Calculated properties

compound  case  theory  remark  result
aqueous-phase scission of the germanium–silicon bond in Ge(OH)₃-SiH₃ (a molecular model for SiGe) by the HF₂⁻ ion  plus 3 explicit H2O, etchant conc. 1 M, proceeding associatively  ωB97M-V/SMD//B3LYP-D4  this method missed its lab check  Gibbs energy change ΔG for forming the prereaction complex from the separated reactants at 25 °C 11.1 kJ mol⁻¹; Gibbs energy of activation Δ‡G for TS1 measured from the isolated reactants (formation of the Ge-F bond, 25 °C) 41.8 kJ mol⁻¹; free energy of intermediate 1 (adduct) at 25 °C with respect to the separated reactants 19.3 kJ mol⁻¹; relative free energy of TS2 at 25 °C (Ge-Si cleavage, separated reactants taken as zero) 148.6 kJ mol⁻¹; free energy of intermediate 2, with the bond cleaved and a new group on the centre, relative to the isolated reactants at 25 °C 140.8 kJ mol⁻¹; Gibbs free energy of TS3 (2 H transfers) relative to the separated reactants at 25 °C 161.7 kJ mol⁻¹
aqueous-phase scission of the hafnium–oxygen bond in Hf(OH)₃-OHf(OH)₃ (a molecular model for HfO₂) by the OH⁻ ion  reactants plus 4 explicit H2O, etchant conc. 1 M, hydrolysis route  PBE0-D3(BJ)/SMD//B3LYP-D4  this method missed its lab check; includes the metal's uptake of water; the metal may hold too few waters; forms with a further bridge, which can be much lower, were left out  Gibbs energy change ΔG for forming the prereaction complex from the separated reactants at 25 °C -89.5 kJ mol⁻¹; transition-state Gibbs energy with respect to the separated reactants (Hf–O scission, 25 °C) -44.6 kJ mol⁻¹; Gibbs energy ΔG of the post-reactive complex relative to the reactants at infinite separation (25 °C) -72.6 kJ mol⁻¹
Si–O bond cleavage in SiF₃-OSi(OSiH₃)₃ (a cluster model of SiO₂) by HF together with H₃O⁺ in aqueous solution  microsolvated by 3 additional H2O, c(preassociated etchant) = 1 mol/L, associative path  ωB97M-V/C-PCM//B3LYP-D4  this method missed its lab check  Gibbs energy change ΔG for forming the prereaction complex from the separated reactants at 25 °C 43.1 kJ mol⁻¹; relative Gibbs energy of TS1 (Si-F bond forming and H transfer, 25 °C, separated reactants taken as zero) 57.8 kJ mol⁻¹; free energy of intermediate 1 (adduct) at 25 °C with respect to the separated reactants 57.1 kJ mol⁻¹; free energy of the second transition state (formation of the Si–O bond) relative to the isolated reactants at 25 °C 62.4 kJ mol⁻¹; ΔG of the second intermediate vs. separated reactants (adduct, 25 °C) 54.5 kJ mol⁻¹; Int3 adduct free energy vs. free reactants (25 °C) 45.9 kJ mol⁻¹
aqueous Si-H hydrolysis of the SiGe model cluster Si(GeH₃)F₂-H by H2O  associative pathway in pure water, 3 extra explicit H2O  ωB97M-V/SMD//B3LYP-D4  this method missed its lab check  Gibbs energy change ΔG for forming the prereaction complex from the separated reactants at 25 °C 19.2 kJ mol⁻¹; first transition-state Gibbs energy referenced to infinitely separated reactants (silicon–oxygen bond formation and 2 hydrogen transfers, 25 °C) 49.9 kJ mol⁻¹; relative Gibbs energy of the intermediate adduct (25 °C, separated reactants taken as zero) 27.8 kJ mol⁻¹; Gibbs free energy ΔG at 25 °C of the second transition state, in which the Si–H bond breaks and hydrogen is transferred, referenced to infinitely separated reactants 66.6 kJ mol⁻¹; Gibbs energy ΔG of the post-reactive complex relative to the reactants at infinite separation (25 °C) -83.1 kJ mol⁻¹
reaction in water in which HO₂⁻ oxidizes the Si-H bond of Si(GeH₃)₂(OH)-H (a molecular model of SiGe)  3 additional explicit water molecules, 1 M etchant, stepwise oxidation  PBE0-D3(BJ)/SMD//B3LYP-D4  this method missed its lab check  Gibbs energy change ΔG for forming the prereaction complex from the separated reactants at 25 °C -18.1 kJ mol⁻¹; Gibbs energy of activation Δ‡G for TS1 measured from the isolated reactants (formation of the Si-O bond, 25 °C) 24.6 kJ mol⁻¹; relative Gibbs energy of the intermediate adduct (25 °C, separated reactants taken as zero) -0.5 kJ mol⁻¹; ΔG‡ of TS2 for H transfer with O–H formation, Si–H cleavage and O–O cleavage at 25 °C, measured from the separated reactants 38.3 kJ mol⁻¹; Gibbs energy ΔG of the post-reactive complex relative to the reactants at infinite separation (25 °C) -436.8 kJ mol⁻¹
HF₂⁻-mediated cleavage of the Si-O bond of Si(OH)₃-OH in water  no further explicit waters, etchant at 1 mol/L, associative path  LC-ωPBE-D3(BJ)/SMD//B3LYP-D4  this method missed its lab check; with so few waters the separated reactants lie too high, so the etchant seems too reactive  Gibbs energy change ΔG for forming the prereaction complex from the separated reactants at 25 °C -2.4 kJ mol⁻¹; Gibbs energy of activation Δ‡G for TS1 measured from the isolated reactants (formation of the Si-F bond, 25 °C) 37.7 kJ mol⁻¹; relative Gibbs energy of the intermediate adduct (25 °C, separated reactants taken as zero) 17.6 kJ mol⁻¹; G(TS2) − G(separated reactants) for Si–O bond breaking with H transfer at 25 °C 28.0 kJ mol⁻¹; Gibbs energy ΔG of the post-reactive complex relative to the reactants at infinite separation (25 °C) -18.8 kJ mol⁻¹
Si(SiH₃)₃–Br + HF reaction in water (Si–Br cleavage, cluster model of Si following a halogen etch)  plus 3 explicit H2O, etchant conc. 1 M, proceeding associatively  PBE0-D3(BJ)/SMD//B3LYP-D4  this method missed its lab check  Gibbs energy change ΔG for forming the prereaction complex from the separated reactants at 25 °C 32.4 kJ mol⁻¹; first transition-state Gibbs energy referenced to infinitely separated reactants (silicon–fluorine bond formation and 2 hydrogen transfers, 25 °C) 36.6 kJ mol⁻¹; relative Gibbs energy of the intermediate adduct (25 °C, separated reactants taken as zero) 6.7 kJ mol⁻¹; Gibbs energy ΔG of the post-reactive complex relative to the reactants at infinite separation (25 °C) -3.1 kJ mol⁻¹
aqueous Si-Br bond hydrolysis in the halogen-etched Si model cluster SiH(SiH₃)₂-Br  associative pathway in pure water, 3 extra explicit H2O  LC-ωPBE-D3(BJ)/SMD//B3LYP-D4  this method missed its lab check  Gibbs energy change ΔG for forming the prereaction complex from the separated reactants at 25 °C 19.7 kJ mol⁻¹; relative Gibbs energy of the intermediate adduct (25 °C, separated reactants taken as zero) 12.6 kJ mol⁻¹; G(TS2) − G(separated reactants) for Si–Br bond breaking with H transfer at 25 °C 9.1 kJ mol⁻¹; Gibbs energy ΔG of the post-reactive complex relative to the reactants at infinite separation (25 °C) -4.1 kJ mol⁻¹